Computed values

1. Ti2W2C3 (C2/m): DFT (r2SCAN) Fermi-level DOS including spin-orbit effects 0.33 per eV per atom, cohesive energy including spin-orbit coupling 7.33 eV/atom
2. NaPuO(PO4) (C2/c): r2SCAN+U number of 6d electrons per plutonium atom in filled states 1.4, centre of gravity of the occupied Pu 6d states with respect to the top of the valence band -4.23 eV, number of 5f electrons per plutonium atom in filled states 4.8, centre of gravity of the occupied Pu 5f states with respect to the top of the valence band -1.37 eV, number of 3p electrons per phosphorus atom in filled states 1.0, centre of gravity of the occupied P 3p states with respect to the top of the valence band -6.08 eV